Calculated properties

When Th2B2C3 (space group Pnnm) is calculated with derived from the RPA on the volume (on r2SCAN's orbitals), the thorium density in the compound from the random-phase approximation is 8.12 g/cc.

When Bi$_4$SrTh$_3$ (space group Cmmm) is calculated with derived from the RPA on the volume (on r2SCAN's orbitals), the thorium density in the compound from the random-phase approximation is 4.25 g/cc.